Task: estimate the r²SCAN on HSE06 geometries result for the complex formed by a Mn substitutional on Ga and a Cd substitutional on Ga in GaN (charge +1, spin 1, about Cs symmetry, nucleus: Ga with 4 N at 1.93 to 2.04 Å, 3.18 Å from the atom with the most spin).
Answer: ⁶⁹Ga quadrupolar coupling constant C_Q 24.9 MHz and net spin within the atom's Voronoi cell 0.007 electrons